{"compound": "SnCaC2O6", "space_group": "R-3, rhombohedral", "system": "-1.5% biaxial strain in the (0001) plane", "method": "SCAN", "electron effective mass [electron masses]": 1.13}